{"formula": "SrAu₄ZnIn", "case": "slab cut parallel to the (100) plane, roughly 7 Å in thickness, outermost Au sites occupied by Pt", "xc": "r²SCAN", "DOS near E_F (about ±0.2 eV) [states/eV per atom]": 0.439}
{"formula": "alpha-MgCl₂", "sg": "#166", "xc": "GW (G0W0@r2SCAN)", "computed band gap E_g [eV]": 8.55, "experiment": "band gap = 9.2 eV"}
{"formula": "GdFeO3-type YTiO₃", "case": "nitrogen substitutional on oxygen (4-fold site), 1/24 substitution", "xc": "PBEsol", "remark": "doubtful: the moment doesn't fit the electron count, so bands are partly filled on this k-mesh", "DOS near E_F (about ±0.4 eV) [states/eV per atom]": 0.421, "spin polarization near the Fermi level [%]": 52.05, "total spin moment per cell [μB]": 6.678, "maximum site-projected spin moment [μB]": 0.605}
{"formula": "Zr₂MoFe₃", "sg": "#166", "case": "titanium substitutional on zirconium, 1/12 substitution", "xc": "r²SCAN", "DOS near E_F (about ±0.4 eV) [states/eV per atom]": 0.715, "spin polarization near the Fermi level [%]": 0.11, "total spin moment per cell [μB]": 0.370, "maximum site-projected spin moment [μB]": 2.517}
{"formula": "Y3Au2Al3", "sg": "P31m", "case": "Pd substituting for Au, 1 in 6", "xc": "MACE-MPA-0 (machine-learned potential)", "remark": "doubtful: it relaxed to a cell whose proportions differ from the given one's by over 8%", "substitution energy E_sub [eV]": -0.07}
{"formula": "HfMo₂N₃(101̄0) surface", "sg": "#182", "case": "4.3 Å thick film", "xc": "r2SCAN+SOC", "E_vac − E_F [eV]": 3.43}
{"formula": "HfWSi", "sg": "#62", "case": "potassium substitutional on hafnium, 1/8 substitution", "xc": "HISS", "DOS near E_F (about ±0.4 eV) [states/eV per atom]": 0.216}
{"formula": "CaCo2B2N", "sg": "I4/mmm", "xc": "PET-OMat-S (machine-learned potential)", "elastic modulus C44 [GPa]": 78.92, "Poisson's ratio (Voigt–Reuss–Hill average)": 0.297, "longitudinal sound velocity v_l (polycrystalline) [km/s]": 7.488, "transverse elastic wave velocity in the polycrystal [km/s]": 4.020, "Debye temperature Θ_D from the average sound velocity [K]": 611.1}
{"formula": "Au5Cu6Zn", "sg": "Immm", "case": "(001) surface, 11.8 Å film", "xc": "r²SCAN", "average distance from each atom to its closest neighbor [Å]": 2.624, "height difference between the highest and lowest nuclei in the film [Å]": 9.954, "smallest interatomic separation [Å]": 2.573}
{"formula": "Ru5Ir", "sg": "P-62m", "case": "(10-10) surface, 12.1 Å film", "xc": "PET-OMat-S (machine-learned potential)", "surface energy [J m⁻²]": 3.27}
{"formula": "Co2Pd4NiPt", "sg": "Pm", "xc": "SOGGA11", "DOS near E_F (about ±0.4 eV) [states/eV per atom]": 1.247, "spin polarization near the Fermi level [%]": -42.02, "maximum site-projected spin moment [μB]": 1.934}
{"formula": "PtNiS₄", "sg": "#10", "case": "ultrathin sheet, 1L", "xc": "r2SCAN+D3(BJ)", "average distance from each atom to its closest neighbor [Å]": 2.284, "thickness between the outermost atoms [Å]": 2.483, "unit-cell edge length a [Å]": 3.419, "unit-cell edge length b [Å]": 5.922}